{"compound": "tetragonal YC2", "system": "(001) surface plane, 6.1 Å film", "method": "MACE-MPA-0 (machine-learned potential)", "surface energy γ [J/m2]": 1.46}
{"compound": "hexagonal YTaN2", "space_group": "P6_3/mmc, no. 194", "system": "(11-20) surface plane, 7.9 Å film", "method": "PET-MAD-S 1.6 (machine-learned potential)", "surface energy γ [J/m2]": 2.42}
{"compound": "Pb3Zn2S5", "space_group": "C2/m", "system": "(010) surface, 8.2 Å film", "method": "GGA-PBEsol", "surface energy γ [J/m2]": 0.23}
{"compound": "hexagonal Sr2Ag3In6", "space_group": "P-62m, no. 189", "system": "(10-10) surface plane, 14.6 Å film", "method": "AM05", "remark": "doubtful: it includes the strain energy of another functional's geometry", "surface energy γ [J/m2]": 0.72}
{"compound": "rhombohedral Hf2CSe", "space_group": "R3m, no. 160", "system": "(11-20) surface plane, 5.1 Å film", "method": "PET-OMAD-S (machine-learned potential)", "surface energy γ [J/m2]": 2.15}
{"compound": "rhombohedral YZnAsO", "space_group": "R-3m, no. 166", "system": "(11-20) surface plane, 5.9 Å film", "method": "HISS", "remark": "doubtful: it includes the strain energy of another functional's geometry", "surface energy γ [J/m2]": 0.92}
{"compound": "tetragonal MgAg2Cu", "space_group": "I4/mmm, no. 139", "system": "(100) surface plane, 4.0 Å film", "method": "r²SCAN", "surface energy γ [J/m2]": 1.04}
{"compound": "trigonal Li2Nb2Se3S", "space_group": "P3m1, no. 156", "system": "(11-20) surface plane, 3.4 Å film", "method": "r²SCAN", "surface energy γ [J/m2]": 1.00}
{"compound": "rhombohedral Pd2NiSn4", "space_group": "R-3m, no. 166", "system": "(10-11) surface plane, 14.4 Å film", "method": "rMS-RPBEl", "remark": "doubtful: it includes the strain energy of another functional's geometry", "surface energy γ [J/m2]": 0.79}
{"compound": "tetragonal Sc2As", "space_group": "P4/nmm, no. 129", "system": "(101) surface plane, 13.9 Å film", "method": "HSE", "remark": "doubtful: it includes the strain energy of another functional's geometry", "surface energy γ [J/m2]": 1.62}
{"compound": "orthorhombic CsAlSe2", "space_group": "Ama2, no. 40", "system": "(110) surface plane, 13.8 Å film", "method": "N12-SX", "remark": "doubtful: it includes the strain energy of another functional's geometry", "surface energy γ [J/m2]": 0.42}
{"compound": "SrPd4In6", "space_group": "I-42m", "system": "(001) surface, 10.0 Å film", "method": "r²SCAN", "surface energy γ [J/m2]": 1.04}